gas-phase reaction SnCl3(OiPr) → SnCl3(OH) + propene; transition-state theory on r²SCAN-D4//PBE0-D3(BJ) (remark: not checked against measurements); log10 of the first-order rate coefficient at the high-pressure limit, in s⁻¹, at 200 °C -9.0; log10 of the first-order rate coefficient at the high-pressure limit, in s⁻¹, at 300 °C -5.0; log10 of the first-order rate coefficient at the high-pressure limit, in s⁻¹, at 400 °C -2.1
4H-SiC (P63mc), interstitial H next to interstitial O, 4H polytype, charge +1, Cs symmetry, local vibrational mode: the 2nd highest of 7, a bend or wag of H across its bond to C; HSE06 at r²SCAN's lattice; harmonic wavenumber 1539 1/cm
silver subfluoride (Ag₂F) (P-3m1), r2SCAN structure; PBEsol + Boltzmann transport with a constant mean free path (remark: the same calculation in r2SCAN missed its lab check; so anisotropic that a polycrystal's value can lie far from the mean); apparent carrier concentration from the magnitude of the mean Hall coefficient at 295 K 3.05 ×10²² cm⁻³; μ_H(295 K) per nm of mean free path 0.886 cm2/V·s
Pbcn ZrO₂ (001) slab in vacuum (8 cation layers), indexed on a 5.0 × 5.6 × 5.2 Å cell, bare; LDA on r²SCAN+rVV10 geometries (remark: not checked against measurements; the Pbcn crystal isn't quite a minimum; the film left that phase as it relaxed, and what it became depends on the search); surface excess energy per unit area relative to the parent crystal, averaged over both sides 1.397 J/m^2; energy difference E − E_m (m: bulk monoclinic P21/c phase) 505.9 meV per cation; magnitude of the vacuum potential step across the slab 0.00 eV
amorphous In-Ga-Zn-O (In:Ga:Zn = 1:3:2), O atom (bonded to 2 Ga and 1 Zn; 2.97 Å from the defect) at interstitial H (charge -1; as H on metal; nearest metals Zn at 1.7 Å, Zn at 2.1 Å, Ga at 2.5 Å, In at 3.2 Å and Zn at 3.4 Å); LAK on r²SCAN geometries (remark: such values missed their lab check; a learned potential made the glass; usually not the lowest form at this charge); C_Q(¹⁷O) 4.16 MHz
amorphous-Al₂O₃/β-Ga₂O₃(-201) stack, O atom (bonded to 3 Al at 1.79 to 1.93 Å and 1 Ga at 2.14 Å; 1.0 Å into the amorphous Al2O3 from the interface) in a stack; HSE06 (remark: one small model of the interface; the glass has partly ordered); oxygen partial atomic charge (IAO scheme, ground state) -0.84 e
Cl abstraction from SiClOCH(CH₂N(CH₃)₂)(CH₃)* by the Si-terminated NiSi₂(111) surface to give SiOCH(CH₂N(CH₃)₂)(CH₃)* and Cl*; rev-vdW-DF2 (remark: this method missed its lab check); forward activation barrier from the adsorbed reactant 0.25 eV
2H-MoTe₂ (P6₃/mmc), Siᵢ; DD-RSH-CAM (remark: a lower state may be missing; this method missed its lab check); only stable charge state q 0.00 e
an N dangling bond (backed by two Si) near the interface of Si4O5N2 on Si(001), 4.6 Å into the amorphous Si4O5N2 from interface 2, total charge 0, reaction: N-H + H′2 → N-H′ + HH′; HISS + transition-state theory with a kT/h prefactor (remark: one path at one site in one model; not checked against measurements); decadic logarithm of the ZPVE-corrected rate constant of the reverse reaction in s⁻¹ at 125 °C -29.0; decadic logarithm of the ZPVE-corrected rate constant of the reverse reaction in s⁻¹ at 400 °C -11.6
amorphous In-Ga-Zn-O (In:Ga:Zn = 1:1:2), In atom (bonded to 5 O at 2.05 to 2.51 Å), defect-free, quenched sample 1; LAK on r²SCAN geometries (remark: such values missed their lab check, which had only other elements; a learned potential made the glass); ¹¹⁵In quadrupolar coupling constant C_Q -324 MHz
ScRuSi (P-62m), r2SCAN structure; HSE06; average carrier speed at the Fermi level 6.12 ×10⁵ m/s
free-standing fluorite-type CeO₂ (Fm-3m) nanosheet with (110) faces and 8 cation layers, with 2 × (O replaced by 2 F) on each face per 42 Å² cell; r²SCAN+rVV10 (remark: not checked against measurements; rough); singlet-to-triplet excitation energy 2.3 eV
Ga dangling bond (backed by two As and one O) with added Cl near the interface of Al2O3 on Ga-terminated GaAs(001), 0.5 Å into the GaAs from interface 2, the lower cation-terminated (001) face of GaAs against Al2O3; r2SCAN (remark: one site in one model; the site was built around H, so may be tight; a lower structure may be missing; not checked against measurements); passivation reaction energy relative to Cl₂ molecules, with the Fermi level at GaAs midgap (negative if exothermic) -2.41 eV; passivation reaction energy (negative if exothermic) from HCl, releasing 1/2 H2 (Fermi level at mid-gap of GaAs) -1.44 eV
gaseous CuCp(thf), name: (cyclopentadienyl)(tetrahydrofuran)copper; ωB97M-V//ωB97X-D3(BJ) (remark: not checked against measurements; the ion is at best metastable; a dipole-bound anion wouldn't show in this basis); adiabatic electron affinity (optimised anion fragmented but still loosely held together) -0.07 eV
hydroxylated α-Al₂O₃(0001) (15.3 bridging OH/nm²), surface O atom (bonded to H and 2 Al, and to Zn of the adsorbate; donating 2 H bonds to O; level with the adsorbate-free surface's top heavy atom) beside intact adsorbed ZnEt2, coverage 0.73 per nm²; r²SCAN+rVV10; oxygen–hydrogen bond length 0.98 Å; shortest O-Al bond distance 1.86 Å; longest O–Al bond length 2.00 Å; surface–adsorbate O–Zn bond length 2.16 Å; minimum d(H···A) for hydrogen bonds donated to O 2.06 Å
α-PbO2-type TiO2, stress-free, space group Pbcn; r²SCAN+rVV10 (remark: not checked against measurements; the α-PbO2-type cell's phonons weren't tested); smallest lattice constant 4.533 Å; intermediate lattice parameter 4.885 Å; length of the longest unit-cell vector 5.498 Å; unit-cell volume per formula unit (V/Z) 30.44 Å^3; greatest distance of any atom from its ideal site 0.03 Å